Simulation summary

GGA-PBEsol gives the band of the O-H stretch of weakly hydrogen-bonded OH bonded to two Zn (one mode per cell) at the reacting site before the step O-HfCl3* + H2O → O-HfCl2(OH)* + HCl (earlier: HfCl4 binds at O-H and loses Cl as HCl) on a-InGaZnO$_{4}$ terminated by OH at an areal density of 6.9 nm⁻² (simulation cell of 1.2 nm²) (remark: not checked against measurements; one small patch, and a learned potential made the glass; other bonds also changed, which the equation doesn't show; rough, from few k-points) an infrared intensity (per cell, summed over both in-plane directions) of 4.5 km/mol. ωB97M-V/SMD//B3LYP-D4 gives the third transition state in the aqueous cleavage of the Si-O bond of SiF3-OAl(OH)3⁻ (a cluster model of a silicate of Al) by OH⁻ (3 further explicit waters, etchant at 1 mol/L, associative path; at this point: 2 H transfers) (remark: continuum solvation is poor at so high a charge) a Si-O Wiberg bond order (bond to the leaving group) of 0.50, an intrinsic atomic orbital charge on the central Si of 2.00 e and an intrinsic atomic orbital charge on the leaving O of -0.91 e. TASK gives interstitial C near the interface of nitrided SiO2 on 4H-SiC(11-20) (0.9 Å into the 4H-SiC from interface 2, bonded to 1 C + 2 Si at charge +2, bonded to 4 Si at charge -2) (remark: one site in one model; the defect moves or rebonds away from this site; the same calculation in HSE06 missed its lab check) a transition level above valence band of 4H-SiC (+1/0) of 0.90 eV. RPBE//r2SCAN+rVV10 gives the removal of one surface atom as W(g) on W(110) + 0.5 ML O (2×1, 3-fold hollow) + 7.1 Cl(ads) per nm² (cell area 1.13 nm²) (remark: not checked against measurements; a rebuilt layer, which a real surface needn't reach; an upper bound) a removal energy (at the easiest site found, with any ligands taken from the surface) of 8.16 eV. r²SCAN gives the pair of substitutional Ge on the Si site and off-centre substitutional O on the Ni site in NiSi (nickel monosilicide) [Pnma, orthorhombic] (MnP prototype, 96-site cell, pair distance d = 4.58 Å vs 4.04 Å between their ideal sites, no host neighbors in common, O 3-fold coordinated by Si) (remark: not checked against measurements; may include binding to the vacancy beside O) a binding energy (positive if they attract) of 0.008 eV. DD-r2SCAN gives the Mg$_\text{Si}$–Ti$_\text{Si}$ complex in beta-trisilicon tetranitride (charge-state-specific ground-state geometry) (remark: the supercell may bias an open shell's anisotropy; not checked against measurements) a slope of the formation energy with tensile biaxial strain in the (001) plane (charge -1, Fermi level at the valence band top) of -371 meV/%, a slope of the formation energy with tensile strain under uniaxial stress along [100] (charge -1, Fermi level at the valence band top, minimum over orientations) of -130 meV/% and a slope of the formation energy with tensile strain under uniaxial stress along [100] (charge -1, Fermi level at the valence band top, maximum over orientations) of -88 meV/%. optB88-vdW on rev-vdW-DF2 geometries predicts that an ordered monolayer of the phosphonic acid C12H27O3P (R-PO(OH)2 → RPO3H* + ½ H2, R = dodecyl) on adsorbate-free Ru(10$\bar{1}$0) surface (4.36 molecules per square nanometre, with 1 in the computational cell) (remark: this kind of calculation missed its lab check; such changes were mostly too negative; noisy by about 0.05 eV) has a change in work function on coating of -1.51 eV. LAK on r2SCAN geometries predicts that an O atom (bonded to 2 In and 1 Zn; 3.39 Å from the defect) at an O vacancy (charge 0; the missing O was bonded to 2 In, 1 Ga and 1 Zn; nearest metals In at 1.4 Å, Ga at 1.7 Å, In at 2.5 Å, Zn at 2.6 Å and In at 3.5 Å) in amorphous In-Ga-Zn oxide (In:Ga:Zn = 10:1:1) (remark: such values missed their lab check; a learned potential made the glass) has a quadrupole coupling C_Q of ¹⁷O of -5.20 MHz. PBEsol ΔSCF on r2SCAN+rVV10 geometries predicts that a C atom (in C4H12N2Ti; bonded to 3 H and N; C-N 1.46 Å; one of 3 alike) of the adsorbed product of the step Ti(NMe2)3* → Ti(NMe2)2* + NMe2* (earlier: Ti(NMe2)4 dissociates at its bond to NMe2) on bare Mo(110) slab (areal coverage of 0.89 per square nanometer) (remark: its lab check passed, but had no case like this; the product may have lower forms) has a core-level C 1s binding energy (from the Fermi level, calibrated to one measured line) of 285.45 eV. PW6B95-D3(BJ)//ωB97X-D3(BJ) (ωB97X-V for some structures) gives gas-phase ligand exchange between MoBr$_{4}$ and Al(CH$_{3}$)$_{3}$ to form Mo(CH$_{3}$)Br$_{3}$ and Al(CH$_{3}$)$_{2}$Br (remark: not checked against measurements; one step's saddle wasn't found in DFT) a transition-state enthalpy at 298 K (relative to the separated reactants, triplet path, step 2 of 2) of -80.3 kJ/mol. DD-PBE0 on HSE06 geometries gives the Fe$_\text{Ga}$–In$_\text{Ga}$ complex in wurtzite gallium mononitride [P6$_{3}$mc, hexagonal] (charge +1, spin 2, about Cs symmetry, nucleus: Fe with 4 N at 1.89 to 1.94 Å, part of the defect and with the most spin) (remark: transition-metal guests' couplings missed their lab check; the orbital term is left out, and may be large) an isotropic ⁵⁷Fe hyperfine coupling a of -13.7 MHz and an axial ⁵⁷Fe hyperfine coupling b (A∥ = a + 2b) of 1.06 MHz. r2SCAN with half a core hole predicts that an O atom (neighbours In at 2.07 Å (which has 6 O), In at 2.09 Å (5 O), In at 2.11 Å (6 O)) in amorphous In-Zn oxide (In:Zn = 2:1) (defect-free, quenched sample 2, 1 eV broadening, energy scale calibrated to ZnO's measured peak) (remark: such values missed their lab check; a learned potential made the glass) has an onset of the O K-edge absorption (where the cross-section reaches 0.25 Mb) of 530.87 eV, a centroid of the O K-edge absorption (over 528 to 548 eV) of 538.50 eV, a peak energy of the O K-edge absorption (1st of 3 peaks) of 532.9 eV, a peak energy of the O K-edge absorption (2nd of 3 peaks) of 536.2 eV and a peak energy of the O K-edge absorption (3rd of 3 peaks) of 540.8 eV.